Calculated properties

compound, space group, method, electron effective mass [mₑ]
Ga4TeS3, Cm, rVV10, 0.14